Task: estimate the HSE result for BaO2·8H2O (space group C2/c).
Answer: calculated bandgap energy 5.57 eV